Simulation summary

Calculations on the O interstitial near the SiO2/4H-SiC(11-20) interface (1.7 Å into the 4H-SiC from interface 2, bonded to 3 Si at charge +2, bonded to 1 C + 1 Si at charge -2) with HSE (remark: one site in one model; includes a wider rearrangement of the stack; the defect moves or rebonds away from this site; not converged with the cell's size; this method missed its lab check) yield an effective correlation energy U (charge +1) of -1.27 eV.

Calculations on Ni on Si's site near the interface of pseudomorphic Si0.75Ge0.25 on Si(001) (1.9 Å from interface 1 into the Si, bonded to 4 Si atoms) with HSE (remark: one site in one model) yield an effective correlation energy U (charge +1) of 0.17 eV, an effective correlation energy U (charge 0) of 0.55 eV and an effective correlation energy U (charge -1) of 0.37 eV.

With HSE, we obtain for O at an interstitial site in a-In2O3 (site hosting a peroxo group at defect charge 0, one O bound to two In (2.15, 2.40 Å) and the other to three In (2.20, 2.23, 2.26 Å)) (remark: a learned potential made the glass; not checked against measurements, and a related check on crystals missed; a single hole may be bound too weakly; one site in one model; a lower form of another sort isn't counted) an effective correlation energy U of -1.26 eV.

With TASK, we obtain for interstitial H near the pseudomorphic In0.5Ga0.5As/InP(001) interface (3.1 Å deep on the In0.5Ga0.5As side of interface 1, q = +1 bonds to 1 As, q = -1 bonds to 1 Ga) (remark: one site in one model; its depth differs with its charge; the same calculation in HSE06 missed its lab check) an effective correlation energy U (charge 0) of -0.76 eV.

Calculations on As on Si's site near the interface of SiO2 on Si(001) (model 3) (1.6 Å from interface 2 in a-SiO2, coordinated by 4 O) with HISS (remark: one site in one model; not converged with the cell's size; the same calculation in HSE06 missed its lab check) yield an effective correlation energy U (charge 0) of 0.58 eV.

With DD-PBE0, we obtain for O_i in a-In-Ga-Zn-O (In:Ga:Zn = 1:2:1) (at a site where it rests at charge 0 as a peroxide ion, with O bonded to Ga at 1.93 Å, Zn at 1.99 Å, and O bonded to Ga at 1.84 Å) (remark: a learned potential made the glass; not checked against measurements, and a related check on crystals missed; a single hole may be bound too weakly; one site in one model) an effective correlation energy U of -0.74 eV.

With HISS, we obtain for an intact O2 molecule in the interstitial space of amorphous In–Ga–Zn oxide (In/Ga/Zn = 5/1/3) (mean across sites adjacent to voids) (remark: a learned potential made the glass; not checked against measurements, and a related check on crystals missed) an effective correlation energy U of 0.60 eV.

With TASK, we obtain for a Ga vacancy near the interface of Al2SiO5 on GaN(0001) (6.1 Å into the GaN from interface 1, the Ga face, (0001), of GaN against Al2SiO5, at a site bonded to 4 N) (remark: one site in one model; the defect moves or rebonds away from this site; not converged with the cell's size; an unsure charge correction; the same calculation in HSE06 missed its lab check) an effective correlation energy U (charge +3) of 0.99 eV.

Calculations on O_i in a-In-Ga-Zn-O (In:Ga:Zn = 2:1:2) (site hosting a peroxide anion at net defect charge 0, cation–O distances 1.88 Å (Ga) and 2.24 Å (In) for one atom, 2.19 and 2.24 Å (both In) for the other) with DD-PBE0 (remark: a learned potential made the glass; not checked against measurements, and a related check on crystals missed; a single hole may be bound too weakly; one site in one model; includes a lasting rearrangement of the glass; a lower form of another sort isn't counted) yield an effective correlation energy U of -1.00 eV.

Calculations on O_i in a-In-Ga-Zn-O (In:Ga:Zn = 1:1:2) (site hosting a peroxide anion at net defect charge 0, cation–O distances 1.93 Å (Ga) and 2.04 Å (Zn) for one atom, 1.89 Å (Ga) and 1.97 Å (Zn) for the other) with HSE (remark: a learned potential made the glass; not checked against measurements, and a related check on crystals missed; a single hole may be bound too weakly; one site in one model; includes a lasting rearrangement of the glass) yield an effective correlation energy U of -0.42 eV.

Calculations on V_Si near the interface of HfO2/SiO2 on Si(110) (at a depth of 6.5 Å in the Si from interface 1, between its upper (110) surface and SiO2, site bound to 4 Si) with HISS (remark: one site in one model; a nearby site is lower; a lower state of another sort isn't counted; a broken-symmetry spin state; the same calculation in HSE06 missed its lab check) yield an effective correlation energy U (charge +1) of 0.39 eV, an effective correlation energy U (charge 0) of 0.81 eV and an effective correlation energy U (charge -1) of 0.29 eV.

Calculations on a Mo vacancy near the interface of a-HfO2 on single-layer MoS2 (3.1 Å into the 2D MoS2 monolayer from interface 2, 6 S nearest neighbours) with HSE06+D3(BJ) (remark: one site in one model; not converged with the cell's size; a broken-symmetry spin state; this method missed its lab check) yield an effective correlation energy U (charge +3) of 0.27 eV.

Calculations on N substituting for O near the a-SiO2/a-InGaZnO4 interface (d = 0.3 Å from interface 1 into a-SiO2, first shell 1 In / 1 Si / 1 Zn) with HISS (remark: one site in one model; a nearby site is lower; a lower state of another sort isn't counted; includes a wider rearrangement of the stack; not converged with the cell's size; an unsure charge correction; its depth differs with its charge; the same calculation in HSE06 missed its lab check) yield an effective correlation energy U (charge +4) of -0.74 eV and an effective correlation energy U (charge +3) of 0.80 eV.

Calculations on Ge substituting for Hf near the a-HfO2/a-SiO2 interface (0.1 Å from interface 2 in a-HfO2, coordinated by 7 O) with HSE (remark: one site in one model; not converged with the cell's size; this method missed its lab check) yield an effective correlation energy U (charge 0) of 3.59 eV.

Calculations on interstitial H near the interface of SiO2 on relaxed Si0.5Ge0.5(001) (1.0 Å into the amorphous SiO2 from interface 2, bonded to 1 Ge + 1 Si at charge +1, bonded to 1 Si at charge -1) with r²SCAN (remark: one site in one model; the same calculation in HSE06 missed its lab check) yield an effective correlation energy U (charge 0) of -0.02 eV.

Calculations on carbon substituted for silicon near the interface of Al2O3 with the (0001) face of 4H-SiC (distance 4.2 Å into the 4H-SiC layer from interface 1, 4H-SiC Si-face (0001) / Al2O3, site with 4 bonds to C) with r²SCAN (remark: one site in one model; the same calculation in HSE06 missed its lab check) yield an effective correlation energy U (charge 0) of 4.02 eV.